Calculated properties

Within HISS, monoclinic SbVO4 in P21/c (remark: not the ground state) is found to have a magnetic moment of 0.3 μB/atom. monoclinic FeCoNi3Pt3 intermetallic in C2/m was studied in rVV10, where its magnetic moment equals 1.0 μB/atom. Within LDA, a (110) slab of orthorhombic UAu2Al2 intermetallic in Cmme (4.3 Å thick layer) (remark: not the ground state) is found to have a magnetic moment of 0.6 μB/atom. Within HISS, monoclinic sodium ruthenium bismuth oxide (NaRuBi2O6) in P21/c (remark: not the ground state) is found to have a magnetic moment of 0.3 μB/atom. A (0001) slab of hexagonal samarium oxide in P-3m1 (17.3 Å thick layer) was studied in PBEsol, where its magnetic moment equals 2.0 μB/atom. Within PBEsol, the (101) surface of SmCo2Si2 in I4/mmm (7.2 Å film) is found to have a magnetic moment of 1.1 μB/atom. A (100) slab of monoclinic PdNi4 intermetallic in C2/m (3.6 Å thick layer) was studied in LDA, where its magnetic moment equals 0.7 μB/atom. Within PBEsol, a (110)-cut slab of V2Ga intermetallic (thickness ≈ 11 Å) is found to have a magnetic moment of 0.3 μB/atom. Within HISS, a (100) slab of tetragonal Cu2MnSiS4 in I-42m (5.3 Å thick layer) is found to have a magnetic moment of 0.6 μB/atom. A (100) slab of monoclinic CoCuAl intermetallic in P21/m (3.8 Å thick layer) was studied in PBEsol, where its magnetic moment equals 0.5 μB/atom. Within r2SCAN, tetragonal Fe4CoPdNi2 intermetallic in I4mm is found to have a magnetic moment of 1.9 μB/atom. monoclinic strontium copper manganese selenide (SrCuMnSe3) in P21/m was studied in PBEsol+SOC, where its magnetic moment equals 0.7 μB/atom.